Computed values

PBEsol predicts that the (11-20) surface plane of trigonal Ga₂AlBAs₄ (P3m1) (3.8 Å thick film) has an electron affinity of 4.0 eV.